Simulation summary

Crystal & Case & Method & Remark & Result \\
\hline
NH3(ads) → NH2(ads) + H(ads) on Mo(110) at a CO precoverage of 12.5 nm⁻² & slab cell with a surface area of 1.12 nm² & harmonic transition-state theory on rev-vdW-DF2 & this method missed its lab check on clean surfaces' barriers & log10 of the reverse rate constant in s⁻¹ at 300 °C, per site at unit coverages 2.9 \\
dissociation of adsorbed BH2OC(CF3)(CHC(CF3)(O)) into adsorbed BHOC(CF3)(CHC(CF3)(O)) and an adsorbed H atom on the (100) surface of Rh & - & harmonic transition-state theory on r²SCAN+rVV10//rev-vdW-DF2 & the same calculation in rev-vdW-DF2 missed its lab check on barriers & log10 of the reverse rate constant in s⁻¹ at 300 °C, per site at unit coverages 6.8; base-10 logarithm of the reactive sticking coefficient at 300 °C 0.0 \\
decomposition of SiCl3OC(CH3)(CHC(CH3)(O))* into SiCl2OC(CH3)(CHC(CH3)(O))* and Cl* on the Ni/Si termination of NiSi(010) (b < a < c axis convention) & - & harmonic transition-state theory on optB88-vdW//rev-vdW-DF2 & the same calculation in rev-vdW-DF2 missed its lab check on barriers & log10 of the reverse rate constant in s⁻¹ at 300 °C, per site at unit coverages -2.9; base-10 logarithm of the reactive sticking coefficient at 300 °C 0.0 \\
the reaction Al(CH3)2* + RuCl2(CO)3* → Al(CH3)2Cl* + RuCl(CO)3* on Ru(0001) & - & harmonic transition-state theory on rev-vdW-DF2 & this method missed its lab check on barriers; a ligand is bound by another atom than usual; only an estimate, as no saddle converged & log10 of the reverse rate constant in s⁻¹ at 300 °C, per site at unit coverages 8.9 \\
surface reaction AlH(CH3)2(ads) → AlH(CH3)(ads) + CH3(ads) on Al/Ir-terminated IrAl(110) with preadsorbed Ir at a coverage of 15.6 nm⁻² & slab cell with a surface area of 1.02 nm² & harmonic transition-state theory on optB88-vdW//rev-vdW-DF2 & the same calculation in rev-vdW-DF2 missed its lab check on clean surfaces' barriers; a bond is so stretched that an adsorbate may be little more than its pieces; an adsorbed state may be short-lived; further bonds break past the saddle & log10 of the reverse rate constant in s⁻¹ at 300 °C, per site at unit coverages 1.5 \\
reaction Ir(C2H4)2(Cp)* → Ir(C2H4)2* + (Cp)* on Ir(211) & - & harmonic transition-state theory on r²SCAN+rVV10//rev-vdW-DF2 & the same calculation in rev-vdW-DF2 missed its lab check on barriers; the saddle has no imaginary mode on a rigid slab; it probably has a faster way to split & log10 of the reverse rate constant in s⁻¹ at 300 °C, per site at unit coverages 5.4 \\
the reaction Si3H8* → SiH3SiH2SiH2* + H* on Si-terminated MnP-type RhSi(011) (axes b < a < c) precovered with 4.4 CH2CHCH2 per nm² & 1.58 nm² cell & harmonic transition-state theory on optB88-vdW//rev-vdW-DF2 & the same calculation in rev-vdW-DF2 missed its lab check on clean surfaces' barriers; a bond is so stretched that an adsorbate may be little more than its pieces; the layer rearranges into a higher form than its reference, and a lower one may exist & log10 of the reverse rate constant in s⁻¹ at 300 °C, per site at unit coverages -8.1 \\
reaction MoCp2* → Mo(cyclo[CCHCHCHCH])(Cp)* + H* on Si-terminated tetragonal MoSi2(112) & - & harmonic transition-state theory on rev-vdW-DF2 & this method missed its lab check on barriers; an adsorbate's ring lies on the surface, and has nearly left its metal; the barrier may be too low, as DFT didn't follow the whole path & log10 of the reverse rate constant in s⁻¹ at 300 °C, per site at unit coverages -6.2 \\